Calculated properties

Crystal, Space group, System, Method, Remark, Result
CrPtNi3, C2/m, "(100) facet, 19.0 Å thin film", r2SCAN+rVV10, -, work function 4.55 eV
ordered RhAs0.5Sb0.5, P21/c, "Bi on the As site, doped with 12.5% bismuth", DFT (PBEsol), -, density of states within about 0.4 eV of the Fermi level 0.460 states/eV per atom
chalcopyrite CuTlS2, I-42d, "neutral S vacancy, 32-atom cell", HSE06 hybrid DFT, -, computed gap between filled and empty levels 0.000 eV
Y4CoGa3, Pmm2, "neutral Co-on-Ga antisite (site 2 of 3), 32-atom cell", HISS, -, density of states within about 0.4 eV of the Fermi level 0.688 states/eV per atom
Si, P2221, "neutral H interstitial, simulation box of 72 atoms", BEEF-vdW, -, net spin moment of the cell 1 μB; largest spin moment on one atom 0.120 μB
L12 VPd3, -, "(111) facet, 8.9 Å thin film", BEEF-vdW, -, work function 4.98 eV
MgZnV2O6, Amm2, -, PBEsol+SOC, -, net magnetic moment 0.20 μB/atom
ordered InP0.5Sb0.5, P21/m, "(010) facet, 11.0 Å thin film", WC, doubtful: it includes the strain energy of another functional's geometry, surface energy 0.49 J/m2
Mn2CoGe, F-43m, "Pd on the Co site, site fraction 1/8", DFT (PBEsol), doubtful, substitution energy 0.58 eV
Rb5H3Cl2, C2/m, -, HSE03, -, computed band gap 3.87 eV
Hf2Sn2S3Se5, P3m1, "neutral Hf vacancy defect (next to 6 Se), simulation box of 36 atoms", DFT (PBEsol), "doubtful: the moment doesn't fit the electron count, so bands are partly filled on this k-mesh", net spin moment of the cell 1.161 μB; largest spin moment on one atom 0.205 μB
SrIn5, P6/mmm, "(10-10) facet, 9.0 Å thin film", HSE06 hybrid DFT, doubtful: it includes the strain energy of another functional's geometry, surface energy 0.56 J/m2
CsZnBr3, C2/m, "(110) facet, 7.7 Å thin film", HSE06 hybrid DFT, -, computed band gap 5.17 eV
BaGaGe, P63/mmc, "La on the Ba site (site 2 of 2), site fraction 1/12", SOGGA11, -, density of states within about 0.4 eV of the Fermi level 0.422 states/eV per atom
Zn3S2Te, Imm2, -, HSEsol, doubtful, hole mass (harmonic mean over directions) 0.490 m_e
LaCoN3, P-1, -, HSE06 hybrid DFT, -, lattice constant a 4.231 Å; lattice constant b 5.392 Å; lattice constant c 7.033 Å; density 5.142 g/cm³; mean distance to the nearest neighbour 1.657 Å; shortest distance between two atoms 1.165 Å